Calculated properties

## CdMgO2 [P4/mmm]
r²SCAN results
calculated band-gap energy: 1.06 eV